When LaSbO4 (lanthanum orthoantimonate) [C2/c, #15] is calculated with PBEsol, the ε(0) is 15.

We ran r²SCAN on Al3GaGeO8 [Cm, #8] and found that its ε(0) is 9.

We ran r²SCAN on CsScCdF6 [P312, #149] and found that its ε(0) is 6.

When ilmenite-type NaNbO3 [R-3] is calculated with r²SCAN, the ε(0) is 14. In the lab, NaNbO3 (Pbcm) shows a static permittivity of 600 (single crystal).

When KCu3SSe [P3m1, #156] is calculated with PBEsol, the ε(0) is 9.

We ran PBEsol on CaNa2SiSTe3 [Cm, #8] (remark: doubtful) and found that its ε(0) is 15.

When ScCa2BiO6 [R3, #146] (shear strain of +1.12% between the [0001] and [11-20] directions) is calculated with PBEsol, the ε(0) is 17.

When HfThCl8 [I-4m2] (+1.5% biaxial strain in the (110) plane) is calculated with PBEsol, the ε(0) is 13.

We ran PBEsol on Ca6AlGa3As8 [P1, #1] (remark: doubtful) and found that its ε(0) is 22.

We ran r2SCAN+D3(BJ)-ATM on MgSiS3 [R-3] and found that its ε(0) is 13.

When HfZrGe2O8 [Cm, #8] (10 GPa) is calculated with r²SCAN, the ε(0) is 11.

We ran r2SCAN+D3(BJ) on SrCaO2 [I4_1/amd, #141] and found that its ε(0) is 19.

When Lu2Sc2N2O3 [Cm, #8] is calculated with r²SCAN, the ε(0) is 20.

We ran r²SCAN on 2H-carborundum [P6_3mc, #186] (+2.4% isotropic strain within the (11-20) plane) and found that its ε(0) is 10. In experiments on unstrained SiC (wurtzite, P63mc), the static permittivity is 9.66 (six-layer hexagonal cell).

When SrCaMgTeO6 [Cm, #8] is calculated with r2SCAN+D3(BJ)-ATM, the ε(0) is 21.

We ran PBEsol on K2Ba2AsP [P-4m2] (remark: doubtful) and found that its ε(0) is 11.

We ran PBEsol on SrPo (strontium polonide) [Fm-3m, #225] and found that its ε(0) is 13.

When HfTiN2O [I4mm, #107] (+0.8% isotropic strain within the (110) plane) is calculated with r²SCAN, the ε(0) is 24.

We ran r²SCAN on Sr2TlInCl2Br4 [Pm, #6] and found that its ε(0) is 10.

When AgAuIn2Te4 [Fmm2, #42] is calculated with PBEsol (remark: doubtful), the ε(0) is 13.

We ran r²SCAN on CsInBr3 [Imm2, #44] (-4.5% biaxial (001) strain at constant perpendicular cell length) and found that its ε(0) is 5.

When Na2TeO4 (sodium tellurate(VI)) [I4/mmm, #139] is calculated with r²SCAN, the ε(0) is 37.

When YGaO3 [R32] is calculated with PBEsol, the ε(0) is 19.

When RbTaSI2Cl2 [C2] is calculated with r²SCAN, the ε(0) is 6.